r2SCAN+rVV10//rev-vdW-DF2 predicts that the reaction of Mo(CO)₆(g) with 2 SiHCl₃(g) and 2 H₂(g) to give MoSi₂(s), 6 CO(g) and 6 HCl(g) (remark: this method missed its lab check, putting depositions too far uphill) has an electronic reaction energy of 8.49 eV, a reaction free energy with each gas at 1 bar (200 °C) of 3.45 eV, a reaction free energy with each gas at 1 bar (300 °C) of 2.48 eV and a reaction free energy with each gas at 1 bar (400 °C) of 1.51 eV.
r2SCAN ΔSCF on r2SCAN+rVV10 geometries gives a surface Hf atom (bonded to 6 O; 1.2 Å below the surface's top heavy atom; one of 4 alike) of hydroxylated monoclinic HfO2(001), with 7.6 bridging OH per nm² (remark: its lab check passed, but had no case like this; its calibration, in a metal, may not carry over; less sure for a transition metal in a compound) a core-level Hf 4f7/2 binding energy (from the vacuum level, calibrated to one measured line) of 21.38 eV.
r2SCAN+rVV10 gives the reaction O-H* + MoCl5 → O-MoCl4* + HCl at a full inhibitor layer of butylphosphonic acid (bound by BuPO3H2 + OH* → PC4H10O3* + H2O; 0.7 per nm²) on methylated amorphous SiO₂ as a model for SiOCH, with 2.8 Si–CH₃ nm⁻² and 1.4 OH nm⁻² (supercell area of 1.45 nm²) (remark: one patch of a glass that a learned potential made; the slab may have a lower form) a reacting H-Cl distance at the transition state of 1.47 Å, a reacting Mo-O distance at the transition state of 2.01 Å, a reacting O-H distance at the transition state of 1.33 Å and a reacting Mo-Cl distance at the transition state of 2.64 Å.
B2GP-PLYP-D3(BJ)//ωB97X-D3(BJ) gives dissociative electron attachment to gas-phase Al(NH₂)₂ forming NH₂⁻ and Al(NH₂) (remark: not checked against measurements) a thermochemical threshold energy at 0 K of 2.02 eV.
HISS predicts that amorphous indium gallium oxide (In:Ga = 3:1 in atomic ratio) with interstitial oxygen (where the defect of charge 0 is a peroxide species, each O coordinated to Ga and In, the first at 1.96 and 2.20 Å, the second at 1.88 and 2.56 Å, respectively) (remark: a learned potential made the glass; not checked against measurements, and a related check on crystals missed; a single hole may be bound too weakly; one site in one model) has a transition level below conduction band (0/-1) of 0.68 eV, a transition level below conduction band (-1/-2) of 1.66 eV, a transition level above valence band (0/-1) of 2.57 eV and a transition level above valence band (-1/-2) of 1.59 eV.
DFT-r2SCAN gives a substitutional Y impurity at the Ge site (Y_Ge) in rutile germanium oxide (space group P4₂/mnm) (remark: this charge state isn't settled) a distance from the Y atom to its nearest neighbour, O (charge 0) of 2.03 Å, a displacement of the Y atom from the lattice site (charge 0) of 0.34 Å, a distance from the Y atom to its nearest neighbour, O (charge -1) of 2.09 Å and a displacement of the Y atom from the lattice site (charge -1) of 0.22 Å.
DFT-r2SCAN gives B on Si's site next to interstitial H in Si2N2O (space group Cmc21) (charge 0, C1 symmetry, local vibrational mode: the highest of 2, mainly a stretch of O-H) an anharmonic fundamental wavenumber (along this mode alone) of 3640 cm-1, an anharmonic first-overtone wavenumber of 7121 cm-1, an anharmonic fundamental wavenumber (with D in place of H) of 2682 cm-1, an anharmonic H/D wavenumber ratio of 1.357 and an anharmonic change of the wavenumber (from the harmonic one) of -4.1 %.
r2SCAN+rVV10 predicts that a capacitor at V = 0 (film: wurtzite GaN (0001), both electrodes: NbN (111) with Nb termination) (monodomain film 8 cation layers thick, rock-salt-type NbN strained into registry with it) (remark: the same calculation in HSE06 missed its lab check; an interface reacted; a band edge is near the Fermi level in r2SCAN+rVV10, so carriers may spill into the film; in GaN, electron barriers came out too high and hole barriers too low) has an electron barrier (interface that the polarization points away from) of 0.65 eV, an electron barrier (interface that the polarization points toward) of 0.19 eV, a hole barrier (interface that the polarization points away from) of 1.69 eV and a hole barrier (interface that the polarization points toward) of 2.15 eV.